Computed values

Task: estimate the transition-state theory on r2SCAN+rVV10 result for the reaction MoCl5 → MoCl5* (between the inhibitors) at a full inhibitor layer of methanethiol (bound by MeSH → CH3S* + ½ H2; 6.2 per nm²), less one molecule per cell, on bare TiN(100) (1.78 nm² cell, gas at 10 Pa) (remark: not checked against measurements; from a constrained structure, not a true saddle; its electronic state is in doubt; the adsorbed precursor is ionized, so this holds only at about one per cell; the product can fall back, so it assumes a further step that takes 1 s; the top may be a constrained point on the way into the layer; with estimated vibrations).
Answer: lg(r_net / s⁻¹) per site, competing pathways excluded, T = 250 °C 4.1, lg(r_net / s⁻¹) per site, competing pathways excluded, T = 400 °C 3.4 and lg(r_net / s⁻¹) per site, competing pathways excluded, T = 550 °C 0.1

Q: What does LAK on r2SCAN geometries give for an O atom (bonded to 3 In and 1 Ga; 2.96 Å from the defect) at an O vacancy holding two H (charge +2; as one H on metal and a hydroxyl; the missing O was bonded to 3 In and 1 Zn; nearest metals Zn at 1.8 Å, In at 2.1 Å, In at 2.4 Å, In at 2.4 Å and Ga at 3.8 Å) in amorphous InGaZnO_x (In/Ga/Zn molar ratio 2/1/1) (remark: such values missed their lab check; a learned potential made the glass)?
A: The ¹⁷O QCC (C_Q) is -2.16 MHz.

Q: What does PBEsol ΔSCF on HSE06 geometries give for a Si atom (bonded to 2 O at 1.63 to 1.64 Å, 1 Si at 2.36 Å and 1 Ge at 2.45 Å; 4.6 Å from the defect's centre; 0.2 Å into the Si0.75Ge0.25 from the Si0.75Ge0.25/SiO2 interface at the channel's upper face) at interstitial H (charge +1; 0.9 Å into the Si0.75Ge0.25 from the Si0.75Ge0.25/SiO2 interface at the channel's upper face) in a stack of HfO2/SiO2 on strained Si0.75Ge0.25(001) lattice-matched in plane to Si (remark: atoms' shifts narrowly missed their lab check; one small model of the interface; the alloy is an ordered stand-in; the frozen core made Si's shifts 12% too large in test molecules)?
A: The Si 2p chemical shift relative to the same atom in the absence of the defect is 0.19 eV, the initial-state component of the Si 2p CLS vs. the same atom in the defect-free cell is 0.23 eV and the final-state relaxation contribution to the Si 2p BE shift vs. the same atom with no defect is -0.04 eV.

Q: What does r2SCAN+rVV10 give for the reaction O-InMe2* + NH3 → O-InMe(NH2)* + CH4 (co-reactant's ligand exchange; following O-H* + InMe3 → O-InMe2* + CH4; the grafted In is bonded to one O and one OH of the surface) on alpha-cristobalite SiO2 (101) surface, single silanol coverage 4.9 /nm² (1.63 nm² cell)?
A: The lower-bound estimate of the transition structure's imaginary frequency is 1051 cm-1.

Q: What does DD-RSH-CAM give for C-site Ti in 3C-SiC?
A: The r_min(Ti–C), charge state q = +3 is 2.03 Å, the titanium displacement from the lattice site in the +3 charge state is 1.48 Å, the r_min(Ti–C), charge state q = +2 is 2.06 Å, the titanium displacement from the lattice site in the +2 charge state is 1.43 Å, the r_min(Ti–C), charge state q = +1 is 2.05 Å and the titanium displacement from the lattice site in the +1 charge state is 1.43 Å.

Q: What does r2SCAN+rVV10//rev-vdW-DF2 give for the reaction MoO(CH2CHCHCH2)* → MoO* + CH2CHCHCH2* on Mo(110) (remark: the same calculation in rev-vdW-DF2 missed its lab check; close to its periodic image, so may depend on the cell's size)?
A: The barrier height from the adsorbed reactant to the transition state is 1.05 eV.

Task: estimate the r2SCAN+rVV10 result for the reaction [C7H5O]* + Hf(NMe2)4 → NMe2* + [C7H5O]Hf(NMe2)3* (Hf(NMe2)4 = tetrakis(dimethylamido)hafnium) at a full inhibitor layer of benzaldehyde (bound by benzaldehyde → C7H5O* + ½ H2; 2.0 per nm²) on clean W(110) surface (1.48 nm² cell) (remark: not checked against measurements; an unconfirmed saddle).
Answer: TS energy relative to separated reactants -0.10 eV and surface reaction barrier starting from the adsorbed state 0.86 eV

Task: estimate the LAK on r2SCAN geometries result for a Zn atom (bonded to 4 O; 2.61 Å from the defect) at interstitial H (charge +1; as a hydroxyl; nearest metals Zn at 2.4 Å, Zn at 2.6 Å, Zn at 2.6 Å, Zn at 2.6 Å and Zn at 2.7 Å) in amorphous In-Zn oxide (In:Zn = 1:2) (remark: such values missed their lab check; a learned potential made the glass; the structure isn't a minimum in HSE06).
Answer: ⁶⁷Zn NQCC (C_Q) 31.7 MHz

Task: estimate the HSE06 on r2SCAN geometries result for an O atom (bonded to 3 In; 3.85 Å from the defect) at interstitial H (charge -1; as H on metal; nearest metals Ga at 1.6 Å, Zn at 1.7 Å, Ga at 3.1 Å, Ga at 3.1 Å and Ga at 3.1 Å) in underdense amorphous InGaZnO4 of density 5.53 g/cm³ (remark: such values missed their lab check; a learned potential made the glass; usually not the lowest form at this charge).
Answer: ¹⁷O QCC (C_Q) 2.70 MHz

Q: What does r2SCAN give for a vacancy of Al next to a vacancy of O in θ-Al2O3 [C2/m] (in its lowest form at each charge) (remark: not checked against measurements)?
A: The (1-/0) acceptor level above the valence band is 0.89 eV, the pressure coefficient of the energy separation from the VBM up to the (0/-1) level is 7 meV/GPa and the d[E_C − ε(0/-1)]/dP is 38 meV/GPa.

Task: estimate the r2SCAN-D4//ωB97X-D3(BJ) result for the gas-phase ion-pair formation e⁻ + BF3(thf) → BF3⁻ + THF⁺ + e⁻ (thf: tetrahydrofuran) (remark: not checked against measurements).
Answer: thermodynamic energy threshold E_thr at 0 K 10.04 eV

Task: estimate the r2SCAN with a full core hole result for an O atom (neighbours In at 2.12 Å (which has 5 O), In at 2.15 Å (5 O), In at 2.20 Å (5 O), In at 2.27 Å (6 O)) in a-In-Ga-O (cation ratio In:Ga = 3:1) (defect-free, quenched sample 4, 1 eV broadening, energy scale calibrated to ZnO's measured peak) (remark: such values missed their lab check; a learned potential made the glass).
Answer: onset energy of the oxygen K-edge NEXAFS spectrum at the 0.25 Mb level 531.76 eV, O K-edge absorption centroid position in the 528–548 eV window 538.20 eV, O K-edge XAS peak position (1st of 3 peaks) 533.2 eV, position of the 2nd of 3 oxygen K-edge absorption peaks 536.0 eV and oxygen K-edge NEXAFS peak position (3rd peak out of 3) 538.8 eV

Q: What does r2SCAN+rVV10 give for one Zn adatom on Stone-Wales-defective free-standing graphene (remark: this method missed its lab check)?
A: The binding strength at the deepest site, measured from the isolated atom (positive if bound) is 0.18 eV, the transition-state energy for penetration relative to the free atom is 5.52 eV, the most favourable site energy per Zn atom relative to bulk Zn is 1.50 eV, the transition-state energy for passing through the sheet, relative to bulk Zn is 7.20 eV, the relative energy of the deepest site (zero: adatom on pristine sheet) is -0.04 eV and the transition-state energy for passing through the sheet, relative to an adatom on the pristine sheet is 5.66 eV.

Q: What does r2SCAN+rVV10 give for a proton bound to O at the head-to-tail 90° domain wall on (011) in polar orthorhombic (Pca21) HfO2 (a twin that exchanges b and c, by the operation (a,c,b), charge +1, defect at (0.25, 0.75, 0.75) of the non-polar parent's cell, 3-fold O site, one defect per 74 Å² of wall) (remark: not checked against measurements; the periodic cell distorts the wall's potential step; uncorrected for its images' field, which can attract the wall)?
A: The magnitude of ΔE between the domains on either side of the wall is 0.000 eV.

Task: estimate the r2SCAN result for C2/m β-Ga2O3 with 1.67% F substitution on the O sublattice (9.5×10²⁰ dopants/cm³) (periodic array of neutral dopants, site beside 3 Ga (1 of them tetrahedral), at the undoped r2SCAN lattice, site symmetry m, no spin-orbit coupling) (remark: the same calculation in HSE06 missed its lab check; another form is close in energy, and other methods may prefer it).
Answer: computed band gap change of the undoped host at the same electron concentration in a jellium background -0.012 eV, optical gap widening in a charged cell of the undoped host with as many extra electrons and a uniform positive background 1.039 eV, optical effective mass m*_opt of the dopant-free host with as many extra electrons and a uniform neutralizing background 0.425 m₀ and unscreened plasma frequency of the undoped host with the same number of electrons in a jellium background 1.76 eV

Task: estimate the PBEsol on HSE06 geometries result for an N vacancy (charge 0; spin moment 1 μB; 1.0 Å into the amorphous Si4O5N2 from the interface; nearest its centre are O at 0.4 Å, Si at 1.7 Å and Si at 2.0 Å) in a stack of Si4O5N2/Si(001) interface (remark: atoms' shifts narrowly missed their lab check; one small model of the interface; atoms move off their sites).
Answer: initial-state contribution to the defect-induced O 1s binding-energy shift of an atom 0.4 Å from the defect's center 0.09 eV, initial-state contribution to the defect-induced Si 2p binding-energy shift of an atom 1.7 Å from the defect's center 0.24 eV, initial-state contribution to the defect-induced Si 2p binding-energy shift of an atom 2.0 Å from the defect's center 0.07 eV, initial-state contribution to the defect-induced Si 2p binding-energy shift of an atom 2.4 Å from the defect's center -1.06 eV, initial-state contribution to the defect-induced O 1s binding-energy shift of an atom 2.6 Å from the defect's center 0.11 eV and initial-state contribution to the defect-induced O 1s binding-energy shift of an atom 2.7 Å from the defect's center 0.24 eV